Calculated properties

CoRhTaZn (I-4m2, tetragonal), neutral cobalt on the rhodium site, 32-atom supercell
functional: DFT (PBEsol)
mean density of states in a window of roughly ±0.4 eV centred on E_F: 0.428 states/eV per atom

Mg3Pd12Ag (P4/mmm)
functional: DFT (PBEsol)
mean density of states in a window of roughly ±0.4 eV centred on E_F: 0.868 states/eV per atom

Al5FeSc (P4/mmm, tetragonal)
functional: DFT-LDA
remark: doubtful: the average over energy may be far from the value at the Fermi level itself, and can even change the other way
mean density of states in a window of roughly ±0.4 eV centred on E_F: 0.440 states/eV per atom

AsCZr3 (Cmcm, orthorhombic), phosphorus on the arsenic site, 1 of 6 replaced
functional: DFT-LDA
mean density of states in a window of roughly ±0.4 eV centred on E_F: 0.456 states/eV per atom